- a-InGaZnO (In:Ga:Zn = 3:2:1), Ga atom (bonded to 4 O; 3.29 Å from the defect) at interstitial H (charge -1; as a hydroxyl; nearest metals Ga at 2.4 Å, Ga at 2.5 Å, In at 2.6 Å, In at 2.9 Å and Ga at 3.3 Å): HSE06 on r2SCAN geometries (remark: such values missed their lab check; a learned potential made the glass; metals trap two of the electrons, and in HSE06 such forms are almost never as stable as charge +1) quadrupole coupling C_Q of ⁷¹Ga -9.8 MHz
- amorphous ternary oxide containing indium and gallium in a mole ratio of 1 to 5, Ga atom (bonded to 4 O; 3.30 Å from the defect) at an O vacancy (charge 0; the missing O was bonded to 4 Ga; nearest metals Ga at 1.5 Å, Ga at 2.0 Å, Ga at 2.3 Å, Ga at 2.4 Å and Ga at 3.3 Å): DFT-r2SCAN (remark: such values missed their lab check; a learned potential made the glass) quadrupole coupling C_Q of ⁷¹Ga 26.9 MHz, field-gradient asymmetry η 0.56
- a-InGaZnO (In:Ga:Zn = 2:3:1), Ga atom (bonded to 4 O; 3.73 Å from the defect) at an O vacancy holding one H (charge +1; as H on metal; the missing O was bonded to 1 In and 2 Ga; nearest metals Ga at 1.6 Å, In at 2.5 Å, Ga at 2.8 Å, Ga at 2.8 Å and In at 3.2 Å): HSE06 on r2SCAN geometries (remark: such values missed their lab check; a learned potential made the glass; includes a lasting rearrangement of the glass) quadrupole coupling C_Q of ⁷¹Ga -7.9 MHz
- amorphous ternary oxide containing indium and gallium in a mole ratio of 1 to 2, Ga atom (bonded to 5 O; 3.16 Å from the defect) at interstitial H (charge -1; as a hydroxyl; nearest metals Ga at 2.4 Å, In at 2.7 Å, Ga at 2.8 Å, Ga at 3.1 Å and Ga at 3.2 Å): LAK on r2SCAN geometries (remark: such values missed their lab check; a learned potential made the glass; metals trap two of the electrons, and in HSE06 such forms are almost never as stable as charge +1; includes a lasting rearrangement of the glass) quadrupole coupling C_Q of ⁷¹Ga -32.1 MHz
- amorphous ternary oxide containing gallium and zinc in a mole ratio of 2 to 1, Ga atom (bonded to 4 O; 3.50 Å from the defect) at an O vacancy (charge 0; the missing O was bonded to 2 Ga and 2 Zn; nearest metals Ga at 1.6 Å, Ga at 1.8 Å, Zn at 2.5 Å, Zn at 2.6 Å and Zn at 2.8 Å): DFT-r2SCAN (remark: such values missed their lab check; a learned potential made the glass) quadrupole coupling C_Q of ⁷¹Ga 14.9 MHz, field-gradient asymmetry η 0.43
- amorphous ternary oxide containing gallium and zinc in a mole ratio of 1 to 2, Ga atom (neighbours O at 1.75, 1.78 and 1.80 Å; nearest metal Zn at 3.12 Å; 2.46 Å from the defect) at an O vacancy (charge +2; the missing O was bonded to 1 Ga and 2 Zn; nearest metals Zn at 2.1 Å, Zn at 2.1 Å, Ga at 2.5 Å, Zn at 2.9 Å and Zn at 3.3 Å): LAK on r2SCAN geometries (remark: such values missed their lab check; a learned potential made the glass; includes a lasting rearrangement of the glass) quadrupole coupling C_Q of ⁷¹Ga 64.6 MHz, field-gradient asymmetry η 0.25
- amorphous In-Ga-Zn oxide (In:Ga:Zn = 1:3:6), Ga atom (with a share of the trapped electrons; neighbours O at 1.85, 1.86 and 1.93 Å; nearest metal Ga at 2.37 Å; 2.02 Å from the defect) at an O vacancy (charge 0; the missing O was bonded to 2 Ga and 1 Zn; nearest metals Ga at 1.0 Å, Ga at 2.0 Å, Zn at 2.4 Å, Zn at 3.1 Å and Zn at 3.6 Å): DFT-r2SCAN (remark: such values missed their lab check; a learned potential made the glass) quadrupole coupling C_Q of ⁷¹Ga -21.5 MHz, field-gradient asymmetry η 0.87
- a-InGaZnO (In:Ga:Zn = 1:4:1), Ga atom (bonded to 5 O at 1.82 to 1.99 Å), defect-free quenched configuration #5: LAK on r2SCAN geometries (remark: such values missed their lab check; a learned potential made the glass; the sign means little, as η is near 1) quadrupole coupling C_Q of ⁷¹Ga -16.5 MHz